Calculated properties

r2SCAN run on BiCuNiSe3 in P212121 finished: bismuth 6s occupation number per atom = 1.9, occupied Bi 6s band center relative to the valence band maximum = -10.86 eV, bismuth 6p occupation number per atom = 2.5, copper 3d occupation number per atom = 9.7, occupied Cu 3d band center relative to the valence band maximum = -2.16 eV, nickel 3d occupation number per atom = 8.8
r2SCAN+rVV10 run on C7H12Ag3N3O6S in P-1 finished: elastic stiffness C45 = 1.7 GPa, elastic stiffness C46 = 5.5 GPa, elastic stiffness C56 = 4.4 GPa
r2SCAN shifted to the HSE06 gap run on Zn2O5S in C2/m finished: n at 589 nm along the indicatrix axis 11° from the crystallographic c axis = 1.67, refractive index n at 41° from [100] (λ = 589 nm) = 1.70, b-axis refractive index at 589 nm = 1.70
r2SCAN+rVV10 run on NbBaTl2Br8 in P2/m finished: electron effective mass = 2.60 m0
r2SCAN run on Ba3Sn2Ge2 in Immm finished: ρ × λ (worst axis) = 83.4 ×10⁻¹⁶ Ω m²
r2SCAN run on Y6Mg5Sn in Cmmm finished: density of states at the Fermi level = 0.88 per eV per atom
r2SCAN+U run on MoCrSr4O8 in C2/m finished: elastic stiffness C44 = 69.8 GPa, elastic stiffness C55 = 106 GPa, elastic stiffness C66 = 69.5 GPa, elastic stiffness C15 = 4.2 GPa, elastic stiffness C25 = 0.1 GPa, elastic stiffness C35 = 5.4 GPa
r2SCAN run on IrLa4Sb in P21/m finished: V/N = 33 Å³ per atom
r2SCAN run on Pt9RhV2 in P4/mmm finished: N(E_F) with SOC = 1.10 per eV per atom, atomisation energy per atom including spin-orbit effects = 5.42 eV per atom
r2SCAN run on Zn2Ag3Sr3 in Cmcm finished: optical reflectivity R at 450 nm = 68 %, optical reflectivity R at 550 nm = 69 %, optical reflectivity R at 633 nm = 69 %, optical reflectivity R at 650 nm = 69 %
r2SCAN run on petedunnite (ZnCaSi2O6) finished: elastic stiffness C46 = 5.7 GPa
r2SCAN+rVV10 run on Y7SbAs5 in Cmcm finished: density of states at the Fermi level = 0.28 per eV per atom
r2SCAN run on NbLaO4 in P2/c finished: magnitude of C_Q(Nb) = 84.8 MHz, highest-frequency Nb NQR line = 14.1 MHz
r2SCAN run on Sn4PtLa2 in Amm2 finished: V/N = 27 Å³ per atom
r2SCAN run on HfPd7P2 in I4/mmm finished: Re(ε) at 633 nm = 6.7, dielectric loss factor ε″ at 633 nm wavelength = 26
r2SCAN run on In3Au2RhY3 in P-62m finished: indium 5s occupation number per atom = 1.1, indium 5s band centre (filled states only, Fermi level at zero) = -5.88 eV, indium 5p occupation number per atom = 2.3, indium 5p band centre (filled states only, Fermi level at zero) = -2.50 eV
r2SCAN run on AlZnPt2Sr in I-4m2 finished: nearest-neighbour bond length d(Pt–Al) = 2.54 angstrom, nearest-neighbour bond length d(Pt–Zn) = 2.54 angstrom, nearest-neighbour bond length d(Sr–Pt) = 3.27 angstrom
r2SCAN run on Co6La12Sb in Im-3 finished: number of electrons per f.u. not assigned to any atom = 0.61
r2SCAN run on Mn3Pt in P63/mmc finished: unscreened Drude ħω_p = 3.63 eV, lowest volume plasmon energy E_p = 11.17 eV, opaque-surface solar absorptance α_sol = 44 %, T_lum (film thickness 10 nm) = 20 %, average imaginary part of the interband relative permittivity (800–2500 nm) = 30
r2SCAN run on CuPd3Sr2 in R-3m finished: imaginary part of the interband dielectric function at 0.5 eV = 18, imaginary part of the interband dielectric function at 0.75 eV = 25, imaginary part of the interband dielectric function at 1 eV = 30, imaginary part of the interband dielectric function at 1.25 eV = 27, imaginary part of the interband dielectric function at 1.5 eV = 18, imaginary part of the interband dielectric function at 2 eV = 21
r2SCAN run on NpPdBaS3 in P21/m finished: density of states at the Fermi level = 0.36 per eV per atom
r2SCAN run on Al3Cr4 in I4/mmm finished: ρ × λ (worst axis) = 80.5 ×10⁻¹⁶ Ω m²
r2SCAN run on InNi6Ta in P4/mmm finished: N(E_F) with SOC = 0.13 per eV per atom
r2SCAN run on V2PaBiO8 in I-4m2 finished: avg. Bader charge (Bi) = 2.14 e, avg. Bader charge (Pa) = 2.98 e, avg. Bader charge (V) = 2.09 e, avg. Bader charge (O) = -1.16 e